Calculated properties

Calculations on an O atom (bonded to 4 La at 2.33 to 2.57 Å; 5.7 Å into the amorphous La2O3 from the interface) in a stack of amorphous La2O3 on amorphous HfO2 with PBEsol ΔSCF on HSE06 geometries (remark: atoms' shifts narrowly missed their lab check; one small model of the interface) yield a ΔBE(O 1s) vs. the amorphous La2O3 interior mean of -0.06 eV, an initial-state (IS) term of the O 1s core-level shift (CLS) with the mean line inside the amorphous La2O3 taken as zero of -0.08 eV and a final-state (relaxation) component of the O 1s chemical shift referenced to the mean peak position inside the amorphous La2O3 of 0.02 eV.
With LAK ΔSCF on r²SCAN geometries, we obtain for an O atom (neighbours Ga at 1.88 Å (which has 4 O), In at 2.12 Å (5 O), In at 2.20 Å (5 O), In at 2.51 Å (5 O); 2.2 Å from the defect) at an O vacancy holding one H (charge +1; as H on metal; the missing O was bonded to 2 In and 1 Ga; nearest metals Ga at 1.8 Å, In at 2.3 Å, In at 2.4 Å, Ga at 3.3 Å and Zn at 3.4 Å) in low-density amorphous structure of InGaZnO4 at 4.75 grams per cubic centimetre (remark: not checked against measurements; a learned potential made the glass; without the cell's charged background, about 0.2 eV higher per unit of positive charge) a core-electron binding energy shift ΔCEBE of O 1s from the O mean in the defect-free film of 0.65 eV.
With r²SCAN ΔSCF on r²SCAN+rVV10 geometries, we obtain for an O atom (in Cl2HHfO2; bonded to H, O and Hf) of the adsorbed product of the step O-HfCl3* + H2O2 → O-HfCl2(OOH)* + HCl (earlier: HfCl4 binds at O-H and loses Cl as HCl) on OH-terminated α-cristobalite SiO2(101) bearing 4.9 single Si–OH groups per square nanometer (adsorption density 0.61 nm⁻²) (remark: not checked against measurements; the product may have lower forms; less sure, as electrons probably drifted into a level that the hole pulls down) a ΔEB(O 1s) relative to gas-phase H2O2 (O bonded to H and O) of 0.03 eV and a final-state (screening) part of the O 1s shift (relative to O bonded to H and O in gaseous H2O2) of -1.90 eV.
Calculations on an O atom (neighbours Ga at 1.87 Å (which has 4 O), In at 2.15 Å (6 O), In at 2.19 Å (6 O); 3.26 Å from the defect) at an O vacancy (charge +2; the missing O was bonded to 1 In and 2 Ga; nearest metals Ga at 1.8 Å, In at 2.3 Å, Ga at 2.7 Å, Ga at 2.8 Å and In at 3.2 Å) in a-InGaO (In:Ga = 1:1) with LAK ΔSCF on r²SCAN geometries (remark: not checked against measurements; a learned potential made the glass; includes a lasting rearrangement of the glass; without the cell's charged background, about 0.2 eV higher per unit of positive charge) yield a core-electron binding energy shift ΔCEBE of O 1s from the O mean in the defect-free film of -0.83 eV.
With r²SCAN ΔSCF on r²SCAN+rVV10 geometries, we obtain for an O atom (bonded to C, and to Al of the surface) of intact adsorbed acetone on bare α-Al2O3(0001) (coverage 0.73 per nm²) (remark: not checked against measurements; less sure, as electrons probably drifted into a level that the hole pulls down) a core-level O 1s binding-energy shift (relative to O bonded to C in gaseous acetone) of 1.19 eV and a final-state (screening) part of the O 1s shift (relative to O bonded to C in gaseous acetone) of -1.28 eV.
Calculations on an O atom (bonded to C, and to Hf of the surface; O-C 1.27 Å, O-surface Hf 2.19 Å) of intact adsorbed Mo(CO)6 on bare monoclinic HfO2(-111) (coverage 0.76 per nm²) with HSE06 ΔSCF on r²SCAN+rVV10 geometries (remark: not checked against measurements) yield a core-level O 1s binding-energy shift (relative to O bonded to C in gaseous hexacarbonylmolybdenum) of -3.40 eV.
Calculations on an O atom (neighbours Ga at 1.87 Å (which has 4 O), Ga at 1.91 Å (4 O), In at 2.22 Å (6 O), In at 2.46 Å (6 O); 2.22 Å from the defect) at an O vacancy (charge +2; the missing O was bonded to 1 In and 2 Ga; nearest metals Ga at 2.0 Å, In at 2.1 Å, Ga at 2.3 Å, Zn at 2.7 Å and In at 3.4 Å) in amorphous mixed oxide of indium, gallium and zinc in the atomic proportions 3:1:1 with LAK ΔSCF on r²SCAN geometries (remark: not checked against measurements; a learned potential made the glass; without the cell's charged background, about 0.2 eV higher per unit of positive charge) yield a core-electron binding energy shift ΔCEBE of O 1s from the O mean in the defect-free film of 0.97 eV.
Calculations on an O atom (bonded to H and O, and to Si of the surface) of intact adsorbed H2O2 on bare Si(100), with buckled dimers (p(2×2)) (coverage 0.85 per nm²) with PBEsol ΔSCF on r²SCAN+rVV10 geometries (remark: not checked against measurements; at best metastable, as a reacted form is lower; less sure, as electrons probably drifted into a level that the hole pulls down) yield a ΔEB(O 1s) relative to gas-phase H2O2 (O bonded to H and O) of -1.60 eV.
Calculations on an O atom (neighbours Ga at 1.84 Å (which has 4 O), Ga at 1.86 Å (4 O), Zn at 1.89 Å (4 O); 2.48 Å from the defect) at an O vacancy (charge +2; the missing O was bonded to 3 Ga; nearest metals Ga at 2.5 Å, Ga at 2.7 Å, Ga at 3.3 Å, Zn at 3.3 Å and Zn at 3.4 Å) in amorphous mixed oxide of indium, gallium and zinc in the atomic proportions 1:2:1 with r²SCAN ΔSCF (remark: not checked against measurements; a learned potential made the glass; includes a lasting rearrangement of the glass; without the cell's charged background, about 0.2 eV higher per unit of positive charge) yield a core-electron binding energy shift ΔCEBE of O 1s from the O mean in the defect-free film of 0.74 eV.
Calculations on an O atom (bonded to 2 Si at 1.60 Å with an angle of 152°; 3.9 Å from the defect's centre; 2.6 Å into the amorphous SiO2 from the interface) at an O vacancy (charge 0; 3.9 Å into the amorphous SiO2 from the interface) in a stack of SiO2 on (001) silicon with r²SCAN ΔSCF on HSE06 geometries (remark: atoms' shifts narrowly missed their lab check; one small model of the interface) yield an O 1s binding energy shift relative to the average inside the defect-free amorphous SiO2 of -0.36 eV.
With HSE06 ΔSCF, we obtain for an O atom (bonded to 2 Al at 1.73 to 1.82 Å with an angle of 134°; 2.7 Å into the amorphous Al2O3 from the interface) in a stack of cation-terminated In0.5Ga0.5As(001) capped with Al2O3 (remark: atoms' shifts narrowly missed their lab check; one small model of the interface; the alloy is an ordered stand-in) a ΔBE(O 1s) vs. the amorphous Al2O3 interior mean of -1.39 eV.
With HSE06 ΔSCF on r²SCAN geometries, we obtain for interstitial hydrogen paired with a magnesium-for-titanium substitution (H_{i}–Mg_{Ti}) in anatase (TiO2) (charge -1, atom: O with 1 H at 0.98 Å, 2 Ti at 2.07 to 2.08 Å and 1 Mg at 2.13 Å, 1.0 Å from the defect) (remark: such values missed their lab check) an O 1s core-level shift relative to the perfect crystal of 1.46 eV.
With PBEsol ΔSCF on HSE06 geometries, we obtain for an O atom (bonded to 2 Al at 1.69 to 1.71 Å with an angle of 98°; 2.9 Å from the defect's centre; 5.1 Å into the amorphous Al2O3 from the interface at the Ga face (0001) of GaN) at an O vacancy (charge +2; 4.8 Å into the amorphous Al2O3 from the interface at the Ga face (0001) of GaN) in a stack of Al2O3-on-GaN heterostructure with (0001) substrate orientation (remark: atoms' shifts narrowly missed their lab check; one small model of the interface; the glass has partly ordered; includes a wider rearrangement of the stack) an O 1s binding energy shift relative to the average inside the defect-free amorphous Al2O3 of -1.29 eV, an initial-state term of the O 1s XPS chemical shift, measured from the mean peak position within the amorphous Al2O3 layer of the model without the defect of -1.14 eV and a screening contribution to the O 1s binding-energy shift with respect to the average inside the a-Al2O3 without the defect of -0.15 eV.
With HSE06 ΔSCF, we obtain for an O atom (bonded to 2 Si at 1.61 to 1.62 Å with an angle of 142°; 5.9 Å into the amorphous SiO2 from the interface) in a stack of layer of (100)-oriented o-HfO2 with an amorphous SiO2 underlayer (remark: atoms' shifts narrowly missed their lab check; one small model of the interface; includes this model's interface dipole) an O 1s core-level shift relative to the mean binding energy inside orthorhombic HfO2 of 1.95 eV.
Calculations on an O atom (in C8H10O2Ru; bonded to C, and to Ru of the surface; one of 2 alike) of the adsorbed product of the step Ru(dmbd)(CO)3 → Ru(dmbd)(CO)2* + CO* (dmbd = 2,3-dimethylbutadiene) on 0.25 ML O(hcp)/Ru(0001)-(2×2) (adsorption density 0.99 nm⁻²) with r²SCAN ΔSCF on r²SCAN+rVV10 geometries (remark: not checked against measurements; the product may have lower forms) yield a vacuum-referenced O 1s BE shift (WF of the adsorbate-free surface added) from O bound to C in Ru(DMBD)(CO)3 vapor of -2.94 eV, an initial-state part of the O 1s shift (relative to O bonded to C in gaseous Ru(dmbd)(CO)3, after adding the adsorbate-free surface's work function) of 0.04 eV and a final-state (screening) part of the O 1s shift (relative to O bonded to C in gaseous Ru(dmbd)(CO)3, after adding the adsorbate-free surface's work function) of -2.98 eV.
Calculations on O on N's site next to O on N's site in wurtzite AlN (P63mc) (charge 0, atom: O with 3 Al at 1.82 to 1.86 Å, part of the defect) with r²SCAN ΔSCF (remark: such values missed their lab check) yield an O 1s BE shift referenced to the oxygen-on-nitrogen defect with charge +1 of -1.55 eV, an O 1s initial-state CLS vs. O_N (q = +1) of -1.71 eV and a final-state contribution to the O 1s core-level shift relative to O on the N site in charge state +1 of 0.16 eV.